DFT results

tetragonal CuZn$_2$AlTe$_4$ (I$\bar{4}$2m); DFT-HSE06; calculated min. direct gap: 2.19 eV
tetragonal Y$_2$BiO$_2$ (I4/mmm); r2SCAN+rVV10; shear modulus: 38 GPa; Young modulus: 99 GPa
monoclinic CdAl$_4$As$_4$S (Cm), temperature: 300, grain: 20; Boltzmann equation in r2SCAN; average κ$_L$ at 300 K (BTE, r2SCAN): 11.78 W/(m K); worst-direction phonon thermal conductivity k$_{ph}$ at 300 K (Boltzmann transport, r2SCAN): 9.44 W/(m K); anisotropy factor κ$_{lat}$(max)/κ$_{lat}$(min) at T = 300 K from the BTE with the r2SCAN meta-GGA: 1.63; average relative linewidth ⟨Γ/ω⟩ at 300 K from the r2SCAN phonon Boltzmann equation: 0.61 %; relative coherence contribution to the lattice thermal conductivity at 300 K (BTE, r2SCAN): 0.63 %; average lattice thermal conductivity at 300 K for a grain size of 20 nm (r2SCAN): 2.66 W/(m K)
orthorhombic CsZnTiOF$_5$ (Imma); r2SCAN+rVV10; heat of formation: -3.21 eV/atom